crystal; symmetry; case; theory; remark; result
Ir7Fe; Fm-3m; -; r2SCAN; -; enthalpy of formation -0.07 eV/atom
SnTlTi6; Pm-3; -; r2SCAN; -; magnetization M 0.85 μ_B/atom
Lu3Si4; Cmcm; -; r2SCAN+rVV10; -; magnetization M 0.00 μ_B/atom
YbAlB4; Pbam; -; PBEsol; -; bulk modulus B0 179 GPa
TiHfPb2O6; I4mm; -; r2SCAN; -; magnetization M 0.00 μ_B/atom
D011 Al3Ni (011) surface; -; -; r2SCAN; -; H2O adsorption energy ΔE_ads in the molecular state from r2SCAN -0.72 eV
Sr3Pd2As3; Cmcm; -; r2SCAN; -; computed electronic band gap 0.00 eV
Ga2MgSiN4; Pmn21; -; HSE06; -; computed minimum direct band gap 4.58 eV
SnCoF6; R-3; -; r2SCAN+rVV10; -; "largest atomic magnetic moment 2.62 μB; saturation magnetization 0.00 T; energy gain of the FM state over the most stable alternative spin configuration -1 meV per magnetic atom"
ordered Mg0.2Hg0.8O (10-10) surface; P3m1; -; r2SCAN+rVV10; -; specific surface energy 0.70 J m⁻²
Mo3Ta5; Im-3m; -; r2SCAN; -; enthalpy of formation -0.12 eV/atom
V15ZrP64; C2; -; r2SCAN; -; "shear modulus 60 GPa; E 144 GPa"
Mn4CdSr7Sb4O24; P1; -; HSE06; the magnetic order is undecided; "largest atomic magnetic moment 3.29 μB; saturation magnetization 0.38 T; energy gain of the FM state over the most stable alternative spin configuration 1 meV per magnetic atom"
Au4CuMg3 (110) surface; P4/mmm; -; r2SCAN; -; E_vac − EF 4.23 eV
Zr7N8; P-1; -; r2SCAN; -; "shear modulus 154 GPa; E 378 GPa"
SnCd2SiAs4; I-4; substitutional Fe on the Si site; the study of a defect (r2SCAN+rVV10, against HSE06's band edges); -; E_form (mid-gap Fermi level, growth conditions favoring the defect) 1.30 eV
orthorhombic BaH2; -; -; HSE06; -; computed minimum direct band gap 4.43 eV
Sc3Sb2S; P-3m1; (10-12) surface; r2SCAN; -; E_vac − EF 3.68 eV
CdBeGe2P4; I-42m; -; r2SCAN; -; bulk modulus B0 82 GPa
MgGeBr4; R-3m; -; HSE06; -; computed minimum direct band gap 3.37 eV
Pt3CaO6; Cmmm; -; r2SCAN+rVV10; -; magnetization M 0.00 μ_B/atom
Ti8C4O3 (20-1) surface; C2/m; -; r2SCAN; on the Ti4C3 side of (20−1), next to Ti; "r2SCAN NH3* dissociation barrier 0.87 eV; r2SCAN activation energy for NH3 dissociation from the gas phase 0.01 eV; dissociative chemisorption energy of NH3 with fragments on neighbouring sites at the r²SCAN level -1.79 eV; ETS for NH3 dissociation in r2SCAN 0.007 eV"
B2 ZrCo; Pm-3m; (210) surface; r2SCAN; -; E_vac − EF 3.77 eV
Ga7YGd24O48; Cm; -; r2SCAN; -; enthalpy of formation -3.38 eV/atom